Calculated properties

Within PBEsol, Cu$_2$ZnSnS$_3$Se [P1] (+2.4% uniaxial strain along [010]) is found to have an atomic volume of 20 A^3/atom. Within MACE-MPA-0 (machine-learned potential), LaTiSc$_2$O$_6$ [R32] is found to have an E$_f$ of -3.3 eV/atom. As measured, C (hexagonal diamond (lonsdaleite, 2H), P63/mmc) has a density of 3.52 g/cm³ (theoretical density from lattice constants). C [R$\bar{3}$] was studied in r2SCAN, where its calculated density equals 3.538 g/cm³, its average nearest-neighbor distance ⟨d$_{NN}$⟩ equals 1.490 Å, its a equals 6.353 Å, its lattice parameter c equals 3.871 Å and its mean bond length between the C site and its 4 nearest neighbours equals 1.586 Å. SiPBr [Ima2] was studied in PET-MAD-S 1.6+D3(BJ) (machine-learned potential) (remark: doubtful: it relaxed to a cell whose proportions differ from the given one's by over 8%), where its lowest Γ-point phonon frequency excluding acoustic modes (imaginary reported as negative) equals 67.93 1/cm.